First-principles data

| formula | system | method | remark | result |
|---|---|---|---|---|
| bare Pt(111) slab | one impact of a neutral 6.8 eV Xe atom, target at 0 K, bombarded at 45° to the normal, line of incidence 1.37 and 0.74 Å from two Pt atoms in the top surface plane | r2SCAN molecular dynamics | not checked against measurements; one trajectory, not a mean | number of substrate bonds left broken 0.00 |
| fluorinated m-HfO2(-111) slab with F coverage of 18.3 nm⁻² | one impact of a neutral 25 eV Ar atom, incident along the normal, aimed at a point 0.1 Å from the highest atom, which is F, on a line that passes 0.08 Å from F 1.8 Å above the top and 0.69 Å from Hf at the top, slab at 0 K | RPBE molecular dynamics | not checked against measurements; the slab relaxed to another structure in this functional; one trajectory, not a mean | number of the slab's bonds left broken (between the atoms that remain, after relaxing) 2; number of new bonds in the slab (between the atoms that remain, after relaxing) 7 |
| bare W(110) slab | one impact of a neutral 5 eV F atom, normally incident on a substrate at 0 K, aimed 0.1 Å off the outermost tungsten atom, along a line 0.10 Å from top-layer tungsten and 1.48 Å from tungsten 2.1 Å beneath the top | r2SCAN molecular dynamics | not checked against measurements; one trajectory, not a mean | number of substrate bonds left broken 0.00 |
| graphite(0001) surface | one impact of a neutral 14 eV Ar atom, target at 0 K, bombarded at 60° to the normal, line of incidence 1.62 and 0.99 Å from two C atoms in the top surface plane | r2SCAN molecular dynamics | not checked against measurements; one trajectory, not a mean | number of substrate bonds left broken 0.00 |
| bare Cu(111) | one impact of a neutral 25 eV O atom, incident along the normal, aimed at a point 0.1 Å from the highest Cu atom, on a line that passes 0.10 Å from Cu at the top and 1.36 Å from Cu 2.1 Å below the top, slab at 0 K | r2SCAN molecular dynamics | not checked against measurements; one trajectory, not a mean | number of substrate bonds left broken 0.00 |
| (100)-oriented Si slab with a 2×1 reconstruction and every dimer atom singly terminated by Br | one impact of a neutral 50 eV Ar atom, incident at 75° from the normal, on a line that passes 1.68 Å from Br 2.1 Å above the top and 0.29 Å from Br 2.1 Å above the top, slab at 0 K | r2SCAN molecular dynamics | not checked against measurements; one trajectory, not a mean | number of substrate bonds left broken 0.00 |
| Cl/Si0.5Ge0.5(100)-(2×1) at a coverage of 1 Cl per dimer atom | one impact of a neutral 25 eV Ar atom, incident along the normal, on a line that passes 1.58 Å from Cl 1.9 Å above the top and 1.82 Å from Si 2.5 Å below the top, slab at 0 K | r2SCAN molecular dynamics | not checked against measurements; one trajectory, not a mean | number of substrate bonds left broken 0.00 |
| monolayer of MoS2 | one impact of a neutral 5 eV Cl atom, incident along the normal, on a line that passes 1.44 Å from S at the top and 1.89 Å from S at the top, slab at 0 K | r2SCAN molecular dynamics | not checked against measurements; one trajectory, not a mean | number of substrate bonds left broken 0.00 |